Computed values

MoRu$_2$IrAl$_2$ (I4mm) was studied in optPBE-vdW, where its ΔE$_f$ equals -0.6 eV/atom.

Within PBEsol, Ag2CdSiS2Te2 (Fmm2) is found to have a ΔE$_f$ of -0.3 eV/atom.

Within r²SCAN, InGaAlSb$_3$ (Pmm2) is found to have a ΔE$_f$ of -0.2 eV/atom.

Within r²SCAN, Al$_5$N$_2$As$_2$Sb (R3m) is found to have a ΔE$_f$ of -0.4 eV/atom.

Within r²SCAN, LaAgPt$_2$Al$_2$ (Cccm) is found to have a ΔE$_f$ of -0.9 eV/atom.

Within PET-OMat-S (machine-learned potential), NiAu5Pd2 (C222) is found to have a ΔE$_f$ of 0.0 eV/atom.

TaTiN$_2$ (Pmn2$_1$) was studied in rMS-RPBEl, where its ΔE$_f$ equals -0.8 eV/atom.

BaMg$_2$CdGa (I4mm) was studied in AM05, where its ΔE$_f$ equals -0.2 eV/atom.